formula, space group, theory, Fermi-level DOS including spin-orbit effects [per eV per atom], spin-orbit-corrected cohesive energy E_coh [eV per atom]
Sc2PtSi2, #12, r2SCAN, 0.51, 5.58